Calculated properties

the aqueous cleavage of the Si-C bond of SiF3-CH3 (a cluster model of a low-k organosilicate) by F⁻, 6 further explicit waters, etchant at 1 mol/L, associative path; ωB97M-V/SMD//B3LYP-D4 (remark: this method missed its lab check; the vibrations don't confirm a saddle); electronic energy of TS2 (Si–O bond formation) relative to separated reactants -43.2 kJ mol⁻¹
the aqueous cleavage of the Si-O bond of SiF3-OSi(OH)3 (a cluster model of SiO2) by HF, no further explicit waters, etchant at 1 mol/L, associative path; ωB97M-V/SMD//B3LYP-D4 (remark: this method missed its lab check; no saddle was found, so a constrained structure stands in for it); electronic energy ΔE of the second TS (rupture of the Si–O bond) measured from the separated reactants -20.8 kJ mol⁻¹